Ru₂YSrGe₂ (space group P4mm), at the lattice parameters of SrCaRu₂Ge₂ by AM05 => density of states within about 0.2 eV of the Fermi level 0.696 states/eV per atom
Pd₂LaSr (space group P4/mmm) by GAM => density of states within about 0.2 eV of the Fermi level 0.735 states/eV per atom, shear modulus (Hill average) 18.02 GPa, Young's modulus (Hill average) 47.00 GPa, elastic constant C11 67.69 GPa, elastic constant C12 29.15 GPa, elastic constant C13 23.67 GPa
CoHfSrAs₂ (space group I4̄m2) by HSE06 => density of states within about 0.2 eV of the Fermi level 0.224 states/eV per atom, spin polarisation near the Fermi level 29.90 %, largest spin moment on one atom 2.014 μB
Hg4LaCd (space group P4/mmm) by AM05+SOC => density of states within about 0.2 eV of the Fermi level 0.603 states/eV per atom
Co₃Ni (space group Pm3̄m), at the lattice parameters of MoCo₃ by LAK (remark: doubtful: a control may not isolate what it is meant to, or may not be quite as described) => density of states within about 0.2 eV of the Fermi level 0.630 states/eV per atom, mean Fermi velocity 4.077 10⁵ m/s, spin polarisation near the Fermi level -62.25 %, largest spin moment on one atom 2.087 μB
Pd₂GeSb (space group Pmc2₁), at the lattice parameters of Rh₂GeSb by HSE06 => density of states within about 0.2 eV of the Fermi level 0.347 states/eV per atom
Al₄CuAg₂Ir (space group P3m1), +1.6% uniaxial deformation along [112̄0], cell otherwise fixed by r2SCAN+rVV10+SOC => density of states within about 0.2 eV of the Fermi level 0.231 states/eV per atom
PdTaGeSi (space group Pmn2₁) by vdW-DF-C09 => density of states within about 0.2 eV of the Fermi level 0.521 states/eV per atom
Ag₃Ni₂ (space group R3̄m) by r2SCAN => density of states within about 0.2 eV of the Fermi level 0.773 states/eV per atom, spin polarisation near the Fermi level -62.94 %
HfTaGa (space group P4/nmm) by r2SCAN => density of states within about 0.2 eV of the Fermi level 0.692 states/eV per atom, Drude plasma energy (mean over directions) 4.786 eV, Drude plasma energy (in the basal plane) 5.391 eV, Drude plasma energy (along c) 3.253 eV, resistivity times mean free path, ρλ (mean over directions) 10.98 10⁻¹⁶ Ω m², resistivity times mean free path, ρλ (in the basal plane) 8.801 10⁻¹⁶ Ω m²
In₃N₂ (space group R3̄m) by r2SCAN+D3(BJ) => density of states within about 0.2 eV of the Fermi level 0.121 states/eV per atom
MnV₂ (space group I4/mmm), (110) biaxial strain, ε = -1.5% by r2SCAN+rVV10 => density of states within about 0.2 eV of the Fermi level 0.459 states/eV per atom, mean Fermi velocity 5.269 10⁵ m/s, energy relative to the unstrained cell 6.609 meV/atom, mean in-plane stress, positive in tension -6.007 GPa
Zr2InMg (space group P4/mmm) by WC => density of states within about 0.2 eV of the Fermi level 0.923 states/eV per atom, mean Fermi velocity 3.119 10⁵ m/s
BaLi₂SbP (space group I4mm), at the lattice parameters of Li₂BaAsP by revTPSS => density of states within about 0.2 eV of the Fermi level 0.082 states/eV per atom
Rh₂Cu (space group P3̄m1), at the lattice parameters of IrRh₂ by r2SCAN => density of states within about 0.2 eV of the Fermi level 1.229 states/eV per atom, mean Fermi velocity 3.660 10⁵ m/s, Drude plasma energy (mean over directions) 6.709 eV, Drude plasma energy (in the basal plane) 7.091 eV, Drude plasma energy (along c) 5.870 eV, resistivity times mean free path, ρλ (mean over directions) 6.080 10⁻¹⁶ Ω m²
ScRhCu4 (space group F-43m), on the lattice of TiRhCu4 by HSE06 => density of states within about 0.2 eV of the Fermi level 0.498 states/eV per atom